{"formula": "tetragonal SrTiO3 (strontium titanium oxide)", "sg": "P4mm", "xc": "DFT (LDA)", "E_form [eV per atom]": -3.59, "measured": "SrTiO3 (Pm-3m): formation enthalpy -1672.4 kJ/mol, or -3.4666 eV/atom (298 K)"}
{"formula": "trigonal CaZnO2 (calcium zinc oxide)", "sg": "P3m1", "xc": "DFT-PBE", "E_form [eV per atom]": -2.06}
{"formula": "monoclinic ScTaO4 (scandium tantalum oxide)", "sg": "C2/c", "xc": "DFT-PBEsol", "E_form [eV per atom]": -3.23}
{"formula": "PdNi3", "sg": "P4/mmm", "xc": "PET-OMat-S (machine-learned potential)", "E_form [eV per atom]": 0.03}
{"formula": "hexagonal MoN (molybdenum nitride)", "sg": "P63mc", "xc": "PET-OMat-S (machine-learned potential)", "E_form [eV per atom]": -0.27, "measured": "MoN (phase not stated): formation enthalpy -17 kcal/mol"}
{"formula": "Bi2CrCoO6", "sg": "P4mm", "xc": "DFT-PBE", "remark": "doubtful: it includes the strain energy of another functional's geometry", "E_form [eV per atom]": -1.21}
{"formula": "orthorhombic Pd-Fe-Pt-Ni compound PdFePtNi", "sg": "Pmmm", "xc": "DFT-PBE", "E_form [eV per atom]": -0.14}
{"formula": "cubic B4PN3", "sg": "P-43m", "xc": "PET-MAD-S 1.6 (machine-learned potential)", "E_form [eV per atom]": -0.61}
{"formula": "HfNb3Si4", "sg": "Pm", "xc": "DFT (LDA)", "E_form [eV per atom]": -0.69}
{"formula": "monoclinic Cu-Al compound CuAl3", "sg": "C2/m", "xc": "r²SCAN+D4", "E_form [eV per atom]": -0.05}
{"formula": "monoclinic FeTaO4 (iron tantalum oxide)", "sg": "C2/m", "xc": "DFT (r2SCAN)", "E_form [eV per atom]": -2.50}
{"formula": "hexagonal VMoN2 (vanadium molybdenum nitride)", "sg": "P-6m2", "xc": "SevenNet-0 (machine-learned potential)", "E_form [eV per atom]": -0.60}